Compound & Space group & System & Method & Remark & Result \\
\hline
orthorhombic Ag2 S2 Sn1 Te2 Zn1 & Fmm2 & neutral v$_{Ag}$ defect, 32-atom cell, from the pure elements & r2SCAN meta-GGA & - & defect formation enthalpy ΔH$_f$ 0.17 eV \\
NiMoO4 & Cmcm & (110) surface, 14.1 Å film & HISS & - & electron affinity 2.99 eV \\
CdZnS2 & Cm & (010) surface, 3.9 Å film & DFT (PBEsol) & - & electron affinity 3.63 eV \\
L12 TiPt3 & Pm-3m & Ir substituting for Pt, 1 in 24 & MACE-MPA-0 (machine-learned potential) & - & substitution energy E$_{sub}$ 0.10 eV \\
(1 0 0)-oriented tetragonal Cu1 Sn4 surface & P4/nbm & 6.3 Å film & DFT (PBEsol) & - & surface energy 0.43 J/m² \\
(11$\bar{2}$0)-oriented trigonal Ba2 Rh1 surface & P$\bar{3}$m1 & 8.8 Å film & HSE06 hybrid DFT & doubtful & N(E) within ~0.2 eV of E$_F$ 0.742 states/eV per atom \\
monoclinic Au1 O1 S1 Sb1 & P2$_1$ & - & HSE06 hybrid DFT & - & a-axis lattice constant 5.885 Å; b-axis length 5.412 Å; unit cell dimension c 12.23 Å \\
hexagonal Ge1 Pd1 Pt1 & P6$_3$mc & As$_{Ge}$ defect, 1 in 12 & optPBE-vdW & doubtful: it includes the strain energy of another functional's geometry & substitution energy E$_{sub}$ 0.56 eV \\